{"formula": "Zn2TeSe", "sg": "I-42d, No. 122", "xc": "HSE06 hybrid DFT", "calculated band-gap energy [eV]": 2.13, "lab value": "ZnSe0.5Te0.5 (alloy, F-43m): band gap 2.12 eV"}
{"formula": "Mn(AsF6)2", "sg": "R-3, No. 148", "xc": "r²SCAN+U+rVV10", "calculated band-gap energy [eV]": 4.13}
{"formula": "Ru4Pt3", "sg": "I4/mmm, No. 139", "xc": "r2SCAN meta-GGA", "calculated band-gap energy [eV]": 0.00}
{"formula": "Li2CdSiSe4", "sg": "Pmn21", "xc": "an optimally tuned hybrid with spin-orbit coupling", "calculated band-gap energy [eV]": 3.84}
{"formula": "rhombohedral perovskite LaCuO3", "xc": "HSE06 hybrid DFT", "calculated band-gap energy [eV]": 1.74}
{"formula": "RbCdAs", "sg": "P4/nmm, No. 129", "xc": "HSE06 hybrid DFT", "calculated band-gap energy [eV]": 0.75}
{"formula": "Hf3N4", "sg": "I-43m, No. 217", "xc": "r2SCAN meta-GGA", "calculated band-gap energy [eV]": 1.12, "lab value": "Hf3N4 (cubic (c-Hf3N4), I-43d): band gap 1.8 eV"}
{"formula": "GdGe26Si26Sb", "sg": "R3m, No. 160", "xc": "HSE06 hybrid DFT", "calculated band-gap energy [eV]": 0.78}